Simulation summary

Q: What does DFT (r2SCAN) give for Y-doped antipolar orthorhombic Pbca HfO₂ with 6.25% Y on the cation sites and 1.56% charge-compensating O vacancies on the O sites (Hf₃₀Y₂O₆₃ SQS supercell, one configuration, matched to the polar phase's (001) plane at +2% biaxial strain, own lowest-energy orientation) (remark: not checked against measurements)?
A: The ΔE vs. polar Pca21 film is -18.4 meV per formula unit.

Task: estimate the DFT (PBEsol) result for o-Hf₀.₅Zr₀.₅O₂ (Pbcn) (Hf₁₆Zr₁₆O₆₄ SQS supercell, one configuration, matched to the polar phase's (101) plane at +2% biaxial strain, own lowest-energy orientation) (remark: not checked against measurements).
Answer: ΔE vs. polar Pca21 film 67.1 meV per formula unit

Task: estimate the DFT (PBEsol) result for tetragonal (P42/nmc) Hf0.5Zr0.5O2 with Er on 6.25% of the cation sites and compensating vacancies on 1.56% of the O sites (clamped to the polar phase's (111) plane at 0% biaxial strain, in its own lowest orientation, one quasi-random Hf15Zr15Er2O63 cell) (remark: the same calculation in r2SCAN+rVV10 missed its lab check).
Answer: ΔE vs. polar Pca21 film 20.9 meV per formula unit

Task: estimate the DFT (r2SCAN) result for non-polar orthorhombic (Pbcn) HfO2 with N on 3.12% of the anion sites and compensating vacancies on 1.56% of the O sites (in-plane lattice fixed to that of the (111)-oriented polar phase under +2% biaxial strain, own lowest-energy orientation, Hf₃₂O₆₁N₂ supercell) (remark: not checked against measurements).
Answer: ΔE vs. polar Pca21 film 29.4 meV per formula unit

Task: estimate the HSE06 on r2SCAN+rVV10 geometries result for P42/nmc tetragonal HfO₂, Gd on 12.5% of cation sites, compensating O vacancies on 3.12% of O sites (Hf₂₈Gd₄O₆₂ SQS supercell, one configuration, matched to the polar phase's (111) plane at -2% biaxial strain, own lowest-energy orientation) (remark: the same calculation in r2SCAN+rVV10 missed its lab check; the tetragonal cell is distorted, and is tetragonal only on average).
Answer: ΔE vs. polar Pca21 film -28.6 meV per formula unit

Task: estimate the HSE06 on r2SCAN+rVV10 geometries result for Al-doped m-HfO₂ (P21/c), 12.5 cat% Al, with 3.12% compensating O vacancies (Hf₂₈Al₄O₆₂ SQS supercell, one configuration, matched to the polar phase's (001) plane at +2% biaxial strain, own lowest-energy orientation) (remark: not checked against measurements; a more distorted form of the stress-free polar phase is lower).
Answer: ΔE vs. polar Pca21 film -77.9 meV per formula unit

Q: What does DFT (r2SCAN) give for monoclinic (P21/c) HfO2 with Ba on 6.25% of the cation sites and compensating vacancies on 3.12% of the O sites (clamped to the polar phase's (001) plane at 0% biaxial strain, in its own lowest orientation, one quasi-random Hf30Ba2O62 cell) (remark: not checked against measurements)?
A: The ΔE vs. polar Pca21 film is 12.7 meV per formula unit.

Q: What does DFT (r2SCAN) give for polar orthorhombic (Pca21) HfO2 with uncompensated vacancies on 3.12% of the O sites (clamped to the polar phase's (111) plane at 0% biaxial strain, in its own lowest orientation, Hf32O62 cell) (remark: not checked against measurements)?
A: The ΔE vs. polar Pca21 film is 0.0 meV per formula unit.

Task: estimate the DFT (LDA) result for tetragonal (P42/nmc) Hf0.5Zr0.5O2 with Sr on 6.25% of the cation sites and compensating vacancies on 3.12% of the O sites (clamped to the polar phase's (001) plane at -2% biaxial strain, in its own lowest orientation, one quasi-random Hf15Zr15Sr2O62 cell) (remark: the same calculation in r2SCAN+rVV10 missed its lab check; the tetragonal cell is distorted, and is tetragonal only on average).
Answer: ΔE vs. polar Pca21 film -32.4 meV per formula unit

Q: What does HSE06 on r2SCAN+rVV10 geometries give for P42/nmc tetragonal HfO₂, Lu on 6.25% of cation sites, compensating O vacancies on 1.56% of O sites (Hf₃₀Lu₂O₆₃ SQS supercell, one configuration, matched to the polar phase's (111) plane at -2% biaxial strain, own lowest-energy orientation) (remark: the same calculation in r2SCAN+rVV10 missed its lab check; the tetragonal cell is distorted, and is tetragonal only on average)?
A: The ΔE vs. polar Pca21 film is 8.7 meV per formula unit.

Q: What does HSE06 on r2SCAN+rVV10 geometries give for P42/nmc tetragonal ZrO₂, Mg on 6.25% of cation sites, compensating O vacancies on 3.12% of O sites (Zr₃₀Mg₂O₆₂ SQS supercell, one configuration, matched to the polar phase's (001) plane at 0% biaxial strain, own lowest-energy orientation) (remark: the same calculation in r2SCAN+rVV10 missed its lab check; the polar phase is strongly distorted)?
A: The ΔE vs. polar Pca21 film is -3.5 meV per formula unit.

Q: What does HSE06 on r2SCAN+rVV10 geometries give for HfO₂, tetragonal, S.G. P42/nmc, cation sites 6.25% La and 6.25% Ta (Hf₂₈La₂Ta₂O₆₄ SQS supercell, one configuration, matched to the polar phase's (001) plane at 0% biaxial strain, own lowest-energy orientation) (remark: the same calculation in r2SCAN+rVV10 missed its lab check; the tetragonal cell is distorted, and is tetragonal only on average)?
A: The ΔE vs. polar Pca21 film is 36.5 meV per formula unit.